With RPA@PBEsol on r2SCAN+rVV10 geometries, we obtain for an antiparallel bilayer of WS2 on MoS2 midway between AbA BaB and AbA CbC stacking (sites lettered from the bottom, anions in capitals, strained to a common lattice) (remark: not checked against measurements; sensitive to the layer spacing, which this method didn't relax) a total energy referenced to the AbA BaB-stacked structure of 18.32 meV per unit cell.

Calculations on the band of the bend of OH bonded to Si (mixed with the Si-O stretch of OH bonded to Si; 3 modes per cell) at the reacting site after the step O-H* + O-HfCl3* → (O)2HfCl2* + HCl (earlier: HfCl4 binds at O-H and loses Cl as HCl) on amorphous SiO2 with 4.1 OH per nm² (1.5 nm² cell) with r2SCAN+rVV10 (remark: such values missed their lab check in r2SCAN+rVV10; one small patch, and a learned potential made the glass; the product may have lower forms; less sure, as it couples to atoms that were held) yield an intensity-weighted band center in the harmonic approximation of 882 1/cm.

Calculations on substitutional B on the Al site at the (111) intrinsic stacking fault in aluminum phosphide (No. 216) (charge 0, relative to its site in the bulk) with HSE06 on r2SCAN geometries (VASP) (remark: not checked against measurements) yield a relative energy of the site with local hexagonal stacking 0.4 Å from the fault midplane on the cation-face side of 0.026 eV, a relative energy of the site in a hexagonally stacked layer 2.8 Å from the fault centre towards the anion-terminated face of 0.048 eV and a site energy at 3.6 Å from the fault center toward the cation face (cubic stacking) of -0.014 eV.

Calculations on a surface Ru atom (bonded to 9 Ru, and to Cl and Al of the adsorbate; level with the adsorbate-free surface's top heavy atom) beside reacted AlCl3 (split into AlCl2 (on Ru) and Cl (on Ru)) on bare Ru(0001) (coverage 0.99 per nm²) with r2SCAN on r2SCAN+rVV10 geometries (remark: other products may be lower) yield a ground-state q_Bader(Ru) of 0.07 e and a q_Bader(Ru) with the core hole (hole charge included) of -0.21 e.

Calculations on the substitution step from [CrO₃(OH)]⁻ to [CrO₂(O₂)(OH)]⁻ in water (H₂O₂ consumed, H₂O released) (ligand, in any protonation state: peroxide) with ωB97M-V/SMD//B3LYP-D4 with 12 explicit outer waters (remark: not checked against measurements, and ωB97M-V/SMD's mean absolute error on binding constants is 1.8 log units) yield a log K_eq at 25 °C of 2.3 and a Δ_rG° at 25 °C of -12.8 kJ/mol.

With r2SCAN+rVV10, we obtain for tricarbonyl(trimethylenemethane)ruthenium adsorbed on a full inhibitor layer of ethanol (bound by EtOH → C2H5O* + ½ H2; 4.7 per nm²), less one molecule per cell, on bare Cu(111) (1.48 nm² cell) (remark: not checked against measurements; the inhibitors move aside, over an unknown barrier) a ΔE_ads for the molecularly adsorbed state (negative = stable) of -0.61 eV.

Calculations on the asymmetric 33.6° grain boundary (-2 -13 5)/(-3 -3 2) (Σ33) in fcc Rh with RPBE (remark: not checked against measurements) yield a grain boundary energy of 1.48 J m⁻².

With optB88-vdW//r2SCAN+rVV10, we obtain for the reaction Mo(CO)6 → Mo(CO)5* + CO* at a full inhibitor layer of 1,3-dimethylimidazol-2-ylidene (bound by IMe → C5H7N2* + ½ H2; 2.6 per nm²) on bare Mo(110) (1.54 nm² cell) (remark: not checked against measurements; the inhibitors move aside, over an unknown barrier) a reaction energy from the separated reactants to the adsorbed products of -1.28 eV.

Calculations on a Ga atom (bonded to 4 O at 1.83 to 1.96 Å) in amorphous InGaZnO₄ with a low mass density of 5.53 g cm⁻³ (defect-free, quenched sample 8) with r2SCAN with semicore states (remark: such values missed their lab check; a learned potential made the glass) yield a C_Q(⁷¹Ga) of 24.3 MHz.

With detailed balance with unit sticking on rev-vdW-DF2, we obtain for C₂H₆ on CsCl-type RuSi(110) terminated by both Ru and Si (remark: this method missed its lab check on binding energies) a log₁₀ of the desorption rate coefficient in s⁻¹ at 200 °C of 11.9, a log₁₀ of the desorption rate coefficient in s⁻¹ at 300 °C of 12.2 and a log₁₀ of the desorption rate coefficient in s⁻¹ at 400 °C of 12.4.

Calculations on CHF3 adsorbed on bare NiAl(110) (coverage 1.08 per nm², intact) with rev-vdW-DF2 (remark: the same calculation in r2SCAN+rVV10 missed its lab check) yield an adsorption energy, negative when adsorption is favourable of -0.17 eV.

With r2SCAN-D4/SMD//B3LYP-D4 with no outer waters, we obtain for the reaction of aqueous ZnF₂(H₂O)₄ with F⁻ to form ZnF₃(H₂O)₂⁻ and 2 H₂O (remark: the same calculation in ωB97M-V/SMD missed its lab check; the method's mean absolute error on like measurements is 8.8 log units) a base-10 logarithm of the binding constant K at 25 °C of 12.0.

Calculations on the gas-phase dissociative electron attachment e⁻ + SbHMe → SbH + CH3⁻ with r2SCAN-D4//ωB97X-D3(BJ) (remark: not checked against measurements) yield a thermochemical threshold at 0 K of 2.18 eV.

Calculations on nickel interstitial at the 30-degree C-core basal-plane Shockley partial in silicon carbide (No. 186) (4H polytype, Burgers vector 1/3⟨1-100⟩, line along ⟨11-20⟩, glide plane (0001), core structure: glide set, with its core atoms paired along the line, one defect per 12.3 Å of line) with r²SCAN (remark: this method missed its lab check in Si; the core shifts or is rebuilt, so it depends on the defects' spacing) yield an E_b to the dislocation (q = 0, E_b > 0 attractive) of 1.90 eV and an E_b to the dislocation (q = +1, E_b > 0 attractive) of 1.80 eV.

Calculations on a Sn atom (bonded to 3 Cl, and to Ru of the surface) of intact adsorbed SnCl4 on pristine RuAl (110) facet (coverage 1.00 per nm²) with RPBE ΔSCF on r2SCAN+rVV10 geometries (remark: its lab check passed, but had no case like this; partly dissociated, with a bond stretched by over 18%; its calibration, in a metal, may not carry over; at best metastable, as a reacted form is lower) yield a Sn 3d5/2 core-electron binding energy (CEBE) from E_F on a scale anchored to one measured line of 485.76 eV.

Calculations on a Cl atom (bonded to Si; Cl-Si 2.04 Å; one of 4 alike) of intact adsorbed Si2Cl6 on non-crystalline Si₃N₄ functionalized with NH₂ at 4.3 groups/nm² and NH at 4.3 groups/nm² (coverage 0.86 per nm²) with PBEsol ΔSCF on r2SCAN+rVV10 geometries (remark: not checked against measurements; one small patch, and a learned potential made the glass; the surface is metastable, as it has a lower form) yield a Cl 2p3/2 binding energy shift relative to Cl bonded to Si in gas-phase Si₂Cl₆ of -2.66 eV.